Computed values

1. 4H-SiC [P63mc, No. 186], interstitial Fe (Fe(i)) diffusion, path: the lowest for long-range travel within one plane, charge 0: DFT-HSE06 (remark: a rival form or path lies close; the supercell may bias an open shell's anisotropy; not checked against measurements) lowest principal value of the saddle's elastic dipole less the ground state's orientation average (positive if it expands the crystal) -3.3 eV, middle principal value of the saddle's elastic dipole less the ground state's orientation average (positive if it expands the crystal) 7.3 eV, highest principal value of the saddle's elastic dipole less the ground state's orientation average (positive if it expands the crystal) 18.5 eV
2. monoclinic HfO2 [P21/c], As migration by the interstitial mechanism, path: the lowest for long-range travel along one line, charge +3: DFT-HSE06 (remark: not checked against measurements) lowest principal value of the saddle's elastic dipole less the ground state's orientation average (positive if it expands the crystal) 2.0 eV, middle principal value of the saddle's elastic dipole less the ground state's orientation average (positive if it expands the crystal) 6.1 eV, highest principal value of the saddle's elastic dipole less the ground state's orientation average (positive if it expands the crystal) 8.5 eV